compound  space group  system  functional  remark  result
Cd2OSe  P3m1  at 1 GPa  DFT-HSE06  -  computed band gap 0.00 eV
TiHf₂Te₆  P3̄m1, no. 164  (0001) in-plane biaxial strain of +2%  HSE06+D3(BJ)  -  computed band gap 0.00 eV
SnIrCuS₄  Imma, no. 74  -  DFT-PBEsol  doubtful  static dielectric constant 14.4
Y5Mg  P-6m2  -  DFT-PBEsol  -  volume 30.1 Å³ per atom